3C-SiC(001) with a CaBi2 overlayer by r2SCAN with HSE06 band edges (remark: this method failed its lab check) => n-type Schottky barrier height -0.17 eV, p-type Schottky barrier height 2.39 eV
CoAl(110)/Sr-terminated SrZrO3(101) by r2SCAN+rVV10 with HSE06 band edges => n-type Schottky barrier height 1.45 eV
Pt(111)/CdF2(110) by r2SCAN+rVV10 with HSE06 band edges => n-type Schottky barrier height 1.77 eV
ML WSe2 supported on Mo(100) by r2SCAN+rVV10 with HSE06 band edges (remark: this method failed a lab check: a barrier's change between two contacts, against spectra) => n-type Schottky barrier height 0.653 eV, p-type Schottky barrier height 1.097 eV
NbIr3 on Ge(110) by r2SCAN with HSE06 band edges (remark: this method failed its lab check) => n-type Schottky barrier height 0.51 eV, p-type Schottky barrier height 0.14 eV
film of YGe3(001) [Cmcm] on SrAl4O7(110) [C2/c] by r2SCAN+rVV10 with HSE06 band edges (remark: this method failed a lab check: a barrier's change between two metals on one substrate) => n-type Schottky barrier height 1.72 eV, p-type Schottky barrier height 3.87 eV
film of CuAl2(110) [I4/mcm] on RuP2(101) [Pnnm] by r2SCAN+rVV10 with HSE06 band edges (remark: this method failed a lab check: a barrier's change between two metals on one substrate) => n-type Schottky barrier height 0.37 eV, p-type Schottky barrier height 0.67 eV
a-Ga0.6Ge0.4O1.7/4H-SiC insulator-semiconductor interface by r2SCAN with hybrid band edges (remark: a learned potential made the glass; this method failed a lab check: barrier for electrons) => conduction band lineup (Ga0.6Ge0.4O1.7 measured from 4H-SiC) -0.692 eV
monolayer HfSe2 on Au(110) by r2SCAN+rVV10 with HSE06 band edges (remark: this method failed a lab check: a barrier's change between two contacts, against spectra) => n-type Schottky barrier height 0.228 eV, p-type Schottky barrier height 0.908 eV
ML GaTe supported on Ti(10-10) by r2SCAN+rVV10 with HSE06 band edges (remark: the sheet didn't stay whole; this method failed a lab check: a barrier's change between two contacts, against spectra) => n-type Schottky barrier height 1.272 eV, p-type Schottky barrier height 0.85 eV
monolayer MoS2 on Fe(110) by r2SCAN+rVV10 with HSE06 band edges (remark: this method failed a lab check: a barrier's change between two contacts, against spectra) => n-type Schottky barrier height 0.751 eV, p-type Schottky barrier height 1.327 eV
C54-TiSi2(010) contact on Si(001) with C_Si at the interface, 1.35×10¹⁴ per cm² by DFT-r2SCAN (remark: another sort of site lies lower; an idealized interface; this method failed its lab check) => electron Schottky barrier height 0.33 eV, barrier height for hole injection from the contact 0.45 eV
Sc_Co at the CoSi2(001)/Si(001) interface with 0.5 ML Co, 1.69×10¹⁴ per cm² by DFT-r2SCAN (remark: another sort of site lies lower; a lone dopant may differ; an idealized interface; this method failed its lab check) => electron Schottky barrier height 0.16 eV, barrier height for hole injection from the contact 0.62 eV
Si(111) with a C49-TiSi2 overlayer, with interfacial B by r2SCAN with HSE06 band edges (remark: this method failed its lab check) => n-type Schottky barrier height 0.53 eV, p-type Schottky barrier height 0.59 eV
film of Ta2C(0001) [P-3m1] on La2O3(0001) [P-3m1] by r2SCAN+rVV10 with HSE06 band edges (remark: this method failed a lab check: a barrier's change between two metals on one substrate) => n-type Schottky barrier height 0.73 eV, p-type Schottky barrier height 4.54 eV
InGaAs2(110) with a Ti2Ga3 overlayer by r2SCAN with HSE06 band edges (remark: this method failed its lab check) => n-type Schottky barrier height -0.19 eV, p-type Schottky barrier height 0.71 eV
SiGe(001) with a CaAu5 overlayer by r2SCAN with HSE06 band edges (remark: this method failed its lab check) => n-type Schottky barrier height 0.51 eV, p-type Schottky barrier height 0.52 eV
GaN(000-1) with a V3Ir overlayer by r2SCAN with HSE06 band edges (remark: this method failed its lab check) => n-type Schottky barrier height 0.95 eV, p-type Schottky barrier height 2.20 eV
Ir-for-Ni substitution at the NiSi0.5Ge0.5(010)/Si0.5Ge0.5(001) interface, 1.62×10¹⁴ per cm² by DFT-r2SCAN (remark: the Fermi level reaches a band edge; an idealized interface; this method failed its lab check) => electron Schottky barrier height 0.56 eV, barrier height for hole injection from the contact 0.04 eV
GaAs(110) with an Ir2Si overlayer by r2SCAN with HSE06 band edges (remark: this method failed its lab check) => n-type Schottky barrier height 0.76 eV, p-type Schottky barrier height 0.47 eV
a-Ta0.7Pr0.3O2.2/GaN insulator-semiconductor interface by r2SCAN with hybrid band edges (remark: a learned potential made the glass; this method failed a lab check: barrier for electrons; 4f levels left out) => conduction band lineup (Ta0.7Pr0.3O2.2 measured from GaN) 1.409 eV
Fe(110)/β-silicon nitride-type Si3N4(10−10) by r2SCAN+rVV10 with HSE06 band edges => n-type Schottky barrier height 3.36 eV
film of VH2(111) [Fm-3m] on Bi2TeO6(111) [Cmce] by r2SCAN+rVV10 with HSE06 band edges (remark: this method failed a lab check: a barrier's change between two metals on one substrate) => n-type Schottky barrier height 0.25 eV, p-type Schottky barrier height 2.71 eV
a-Nb2Sr2O7/4H-SiC insulator-semiconductor interface by r2SCAN with hybrid band edges (remark: a learned potential made the glass; this method failed a lab check: barrier for electrons) => conduction band lineup (Nb2Sr2O7 measured from 4H-SiC) -0.197 eV
Rh on H-terminated diamond(111) by r2SCAN with HSE06 band edges (remark: this method failed its lab check) => n-type Schottky barrier height 4.60 eV, p-type Schottky barrier height 0.69 eV
film of Zr5Si3(10-10) [P63/mcm] on Ca3PN(110) [Pm-3m] by r2SCAN+rVV10 with HSE06 band edges (remark: this method failed a lab check: a barrier's change between two metals on one substrate) => n-type Schottky barrier height 0.77 eV, p-type Schottky barrier height 0.85 eV
AlP(001) with a NbSi2 overlayer by r2SCAN with HSE06 band edges (remark: this method failed a lab check: a barrier's change between two contacts on one III–V crystal; this method failed a lab check: a barrier's change between two nitrides or other such compounds on Si or Ge) => n-type Schottky barrier height 0.71 eV, p-type Schottky barrier height 1.54 eV
PdGe on AlN(0001) by r2SCAN with HSE06 band edges (remark: this method failed its lab check) => n-type Schottky barrier height 2.63 eV, p-type Schottky barrier height 2.97 eV
InGaAs2(110) with a Mg overlayer by r2SCAN with HSE06 band edges (remark: this method failed a lab check: a barrier's change between two contacts on one III–V crystal; this method failed a lab check: a barrier's change between two nitrides or other such compounds on Si or Ge) => n-type Schottky barrier height -0.20 eV, p-type Schottky barrier height 0.72 eV
a-Lu2O3/Si insulator-semiconductor interface by r2SCAN with hybrid band edges (remark: a learned potential made the glass; this method failed its lab check) => conduction band lineup (Lu2O3 measured from Si) 1.777 eV, valence band lineup (Si measured from Lu2O3) 2.60 eV; vs experimental value: the interface of Si with Lu2O3: valence band offset 3 eV (in size, film, XPS); the interface of Si with Lu2O3 (amorphous): conduction band offset 2.1 eV (Lu2O3's edge is the higher, film, about 1 nm interfacial silicon oxide, internal photoemission)
ML ZrSe3 supported on TiC(100) by r2SCAN+rVV10 with HSE06 band edges (remark: this method failed a lab check: a barrier's change between two contacts, against spectra) => n-type Schottky barrier height 0.657 eV, p-type Schottky barrier height 0.567 eV
GaN(000-1) with a MnSi overlayer by r2SCAN with HSE06 band edges (remark: this method failed its lab check) => n-type Schottky barrier height 0.05 eV, p-type Schottky barrier height 3.10 eV